Calculated properties

At the hybrid DFT (HSE06) level, LiNaPb2BrCl5 [P1, No. 1] shows a mean separation ⟨d⟩ between bromine and its 4 closest neighbors of 2.957 angstrom.
According to hybrid DFT (HSE06), K2In2IBr5 [P1, No. 1] has a mean separation ⟨d⟩ between bromine and its 4 closest neighbors of 3.204 angstrom.